Computed values

[r2SCAN+SOC] Ge2Hf2NbTa [Immm]: electronic density of states near the Fermi level (within about 0.2 eV) = 0.427 states/eV per atom
[r2SCAN+SOC] (110)-oriented Mo3NbW surface [I4mm], 8.9 Å film: electronic density of states near the Fermi level (within about 0.2 eV) = 0.735 states/eV per atom
[vdW-DF3-opt2] (10-10)-oriented IrLa3Ni2Zn3 surface [P-62m], 18.5 Å film: electronic density of states near the Fermi level (within about 0.2 eV) = 0.680 states/eV per atom
[GGA-PBEsol] (11-20)-oriented Hf2N4NbTi surface [R3m], 4.7 Å film: electronic density of states near the Fermi level (within about 0.2 eV) = 0.628 states/eV per atom
[r²SCAN] (100)-oriented AgCa2 surface [I4/mmm], 5.5 Å film (remark: doubtful): electronic density of states near the Fermi level (within about 0.2 eV) = 0.853 states/eV per atom
[r2SCAN+SOC] (110)-oriented CuPtZr4 surface [P4/mmm], 9.3 Å film: electronic density of states near the Fermi level (within about 0.2 eV) = 0.948 states/eV per atom
[GGA-PBEsol] VSnO2 [R-3m]: electronic density of states near the Fermi level (within about 0.2 eV) = 0.980 states/eV per atom, mean Fermi velocity ⟨vF⟩ = 2.100 10⁵ m/s, spin polarization near EF = 89.72 %, elastic stiffness c11 = 145.7 GPa, elastic stiffness c12 = 156.6 GPa, elastic stiffness c13 = 82.77 GPa
[HLE17] Al2Ni, thin (100)-oriented layer, about 8 Å thick ({100} on the underlying tetragonal axes), with Si for the outermost Al (remark: doubtful): electronic density of states near the Fermi level (within about 0.2 eV) = 0.309 states/eV per atom
[GGA-PBEsol] AuMgSr2, thin (110)-oriented layer, about 8 Å thick (on the ordered crystal's own axes), with Ag for the outermost Au (remark: doubtful): electronic density of states near the Fermi level (within about 0.2 eV) = 0.879 states/eV per atom
[GGA-PBEsol] (11-20)-oriented Co3NiPt2Si3 surface [P3m1], 5.7 Å film: electronic density of states near the Fermi level (within about 0.2 eV) = 0.859 states/eV per atom, spin polarization near EF = -53.15 %, max. atomic spin moment ms = 1.002 μ_B
[r²SCAN] (10-10)-oriented AlMgY surface [P6_3/mmc], 8.7 Å film: electronic density of states near the Fermi level (within about 0.2 eV) = 0.966 states/eV per atom
[HSE] Co2IrRh [I-4m2]: electronic density of states near the Fermi level (within about 0.2 eV) = 0.635 states/eV per atom, spin polarization near EF = 5.80 %, max. atomic spin moment ms = 2.276 μ_B